First-principles data

| Formula | System | Functional | Remark | Result |
|---|---|---|---|---|
| bixbyite In2O3 | defect pair of molybdenum replacing indium and an interstitial fluorine atom, charge 0, spin 1, on the In site with 6 O at a mean 2.19 Å, about C1 symmetry, nucleus: F with 1 Mo at 2.07 Å, 2 In at 2.23 to 2.31 Å and 2 O at 2.33 to 2.37 Å, part of the defect, 2.07 Å from the atom with the most spin | HSE06 hybrid DFT | - | integrated spin magnetization in the atom's Voronoi volume 0.028 electrons; integrated p spin density inside the atomic PAW sphere 0.001 electrons |
| gallium zinc oxide (amorphous, 2 Ga per 1 Zn) | O atom (bonded to 3 Ga at 1.87 to 2.09 Å), quenched sample no. 6, free of defects | r2SCAN meta-GGA | such values missed their lab check; a learned potential made the glass | ¹⁷O quadrupolar coupling constant C_Q 5.14 MHz; quadrupole asymmetry parameter η 0.45 |